Computed values

According to r²SCAN, Cu₂ScInO₂Te₂ (space group P4mm, #99) has a min. optical phonon freq. at Γ (imag. as negative) of 12.96 cm-1.

According to GGA-PBEsol, Co₄CuFeSc₂C₂ (space group I4/mmm, #139) has an E_form of -0.25 eV atom⁻¹.

At the GGA-PBEsol level, scandium yttrium indium oxide (Sc₆YInO₁₂) (space group R-3, #148) (lattice parameters set to Sc₆YGaO₁₂ values) shows a calculated lowest direct band-gap energy E_dir of 4.452 eV.

At the r2SCAN+D3(BJ) level, calcium cadmium zinc selenide (CaCd₂ZnSe₄) (space group R3m, #160) shows an E_form of -1.02 eV atom⁻¹.

At the HSE level, silver thallium oxide (AgTlO₂) (space group C2/m, #12) shows an atomic volume of 16.2 Å³/atom.

At the optB88-vdW level, the Co-Ni-Cd compound CoNiCd₂ (space group P4/mmm, #123) shows an atomic volume of 15.0 Å³/atom.

At the PET-MAD-S 1.6+D3(BJ) (machine-learned potential) level, magnesium zinc oxide (Mg₅Zn₂O₇) (space group I4/mmm, #139) (pressure: 5 GPa) shows an average lattice thermal conductivity at 300 K of 24.95 W/m-K, a κL (⊥ c, 300 K) of 29.26 W/m-K and an orientation-averaged phonon thermal conductivity at 300 K for isotopically pure material of 26.17 W/m-K.

According to r²SCAN, CaZr2Pt2 (space group I4/mmm) (remark: without LO-TO splitting) has a top zone-centre optical mode of 230 cm-1.

According to r²SCAN, ScBi2SbS6 (space group P1) (+2.4% uniaxial strain along [001]) has an atomic volume of 26.8 Å³/atom.

At the r²SCAN level, the Hf-Ir-Cu compound HfIrCu₄ (space group F-43m, #216) shows an E_form of -0.30 eV atom⁻¹.

According to HISS, the Mg-Ir-Cu compound Mg₄IrCu (space group I422, #97) (pressure: 10 GPa) has an atomic volume of 16.2 Å³/atom.

At the GAM level, BaMgTl2Cl6 (space group R-3) shows a hole eff. mass (directional harmonic avg.) of 2.431 m₀, a Hill shear modulus of 7.59 GPa, a Young's modulus (Voigt–Reuss–Hill average) of 20.50 GPa, a second-order elastic constant C11 of 37.30 GPa and a second-order elastic constant C12 of 21.33 GPa.

At the AFQMC level, thallium chloride (TlCl) (space group Cmcm, #63) shows an E_coh per atom of 3.025 eV atom⁻¹. In the lab, TlCl (Pm-3m) shows a cohesive energy of 121.7 kcal/mol, or 2.639 eV per atom.

According to HSE, scandium gallium nitride (Sc₃GaN) (space group Pm-3m, #221) has an atomic volume of 16.7 Å³/atom.

At the DFT-LDA level, magnesium cadmium zinc sulfide (Mg₂CdZn₂S₅) (space group I-4m2, #119) (+1.5% (001) biaxial strain) shows an energy relative to the unstrained structure of 1.866 meV atom⁻¹ and an average in-plane stress (σxx + σyy)/2 (tensile > 0) of 0.921 GPa.

According to HSE, Ga₂ZnSiN₄ (space group Pmm2, #25) has a calculated lowest direct band-gap energy E_dir of 2.486 eV.

According to HSE, barium hafnium zirconium oxide (Ba₃HfZr₂O₉) (space group P-3m1, #164) has an E_form of -3.43 eV atom⁻¹.

At the TASK level, the Mn-Fe-Co-Ni compound Mn₃FeCo₂Ni₂ (space group C222, #21) shows an electronic DOS in a window of about ±0.4 eV centered on the Fermi energy of 0.669 states/eV per atom, a spin polarization ratio near the Fermi energy of -59.87 % and a largest atomic spin magnetic moment of 3.586 Bohr magnetons.

According to GGA-PBEsol, barium strontium magnesium sulfide (Ba₂SrMgS₄) (space group Cmmm, #65) has an atomic volume of 27.5 Å³/atom.

At the SCAN+rVV10 level, Ca₂SiF₈ (space group C2/m, #12) (remark: doubtful) shows a hole eff. mass (directional harmonic avg.) of 3.422 m₀.

At the r²SCAN level, ordered Mg₀.₄Cd₀.₆S (space group Imm2, #44) ((100) plane strained biaxially by +2%, remaining dimensions unchanged) shows a min. optical phonon freq. at Γ (imag. as negative) of 45.37 cm-1, a relative permittivity εr (electronic contribution, averaged over directions) of 4.700 and an isotropically averaged refractive index n(λ → ∞) of 2.168.

According to r2SCANh, gamma-InSe (space group R3m) (+2.4% biaxial strain in the (0001) plane) has a calculated bandgap energy of 0.75 eV. As measured, unstrained InSe (rhombohedral, R3m) has a band gap of 1.32 eV (indirect).

According to r2SCAN+SOC, Heusler SnFe₂Ti (space group Fm-3m, #225) (+1.8% shear deformation between [001] and [110]) has a calculated lowest direct band-gap energy E_dir of 0.351 eV.

According to MACE-MPA-0 (machine-learned potential), the Sc-Cu compound ScCu₅ (space group F-43m, #216) (remark: without LO-TO splitting) has a top zone-centre optical mode of 311 cm-1.